With r²SCAN, we obtain for the BaMo₃Te₃ (0001) surface [P6₃/m, #176] (11.4 Å slab) an E_vac − EF of 3.3 eV. Calculations on a (110) film of Ti₄FeNi (approx. thickness 8 Å, Co instead of the outermost Fe) with GGA-PBEsol yield an E_vac − EF of 4.1 eV. Calculations on the YbPt₂B (112̄0) surface [P6₂22, #180] (6.2 Å slab) with HISS yield an E_vac − EF of 3.9 eV. Calculations on the LaPd₄Sn₂ (100) surface [P4₂/mnm, #136] (8.0 Å slab) with GGA-PBEsol yield an E_vac − EF of 3.9 eV. With rMS-RPBEl, we obtain for the Ti₂PtAl₃ (010) surface [Cmmm, #65] (12.0 Å slab) an E_vac − EF of 3.9 eV. With GGA-PBEsol, we obtain for the Ba₂SrGa (110) surface [P4/mmm, #123] (14.5 Å slab) an E_vac − EF of 2.6 eV. Calculations on the MgLa₂Zn (110) surface [P4/mmm, #123] (8.0 Å slab) with vdW-DF-cx yield an E_vac − EF of 2.5 eV. With r2SCAN+SOC, we obtain for the BaRu₂Ge₂ (010) surface [Fddd, #70] (15.7 Å slab) an E_vac − EF of 3.8 eV. With LDA, we obtain for the disilicon carbide (110) surface [I4₁/amd, #141] (8.0 Å slab) an E_vac − EF of 5.0 eV. Calculations on the FePtPdNi (100) surface [I4̄m2, #119] (7.6 Å slab) with HSE yield an E_vac − EF of 4.6 eV. Calculations on the (11-20) surface of Ru5Rh [P-6m2] (6.7 Å film) with GGA-PBEsol yield an E_vac − EF of 4.6 eV. With r²SCAN, we obtain for a (101) film of CrAl₄ (~12 Å thick ({215} of the parent tetragonal lattice), outermost Al replaced by Ga) (remark: doubtful) an E_vac − EF of 4.4 eV.